First-principles data

DFT-PBEsol gives TiNiGe half-Heusler a static dielectric constant κ of 27.8.